Computed values

formula, symmetry, system, functional, remark, result
Ir, Fm-3m, "cleavage through a sheet of Cr on Ir sites in the (111) plane, 3.91 Cr per nm² or 1 per 4 primitive cells of the plane, neutral cell, cut between atomic planes 2.22 Å apart", r2SCAN+rVV10 on r2SCAN geometries, not checked against measurements; r2SCAN probably overstates the clean faces' magnetism, relaxed work of separation (both faces together) 6.04 J/m²
titanium aluminide, P4/mmm, "cleavage fracture on (100) planes, tetragonal L1_0, initial layer spacing d = 1.99 Å across the cleavage plane, two mixed Ti/Al-terminated surfaces", r2SCAN, not checked against measurements; r2SCAN probably overstates the clean faces' magnetism, "relaxed work of separation (both faces together, in the 1×1 cell) 3.42 J/m²; rigid work of separation (both faces together, unrelaxed) 3.44 J/m²; peak traction (in rigid separation) 22.5 GPa; opening at the peak traction 0.71 Å; rigid work of separation per broken bond 0.43 eV"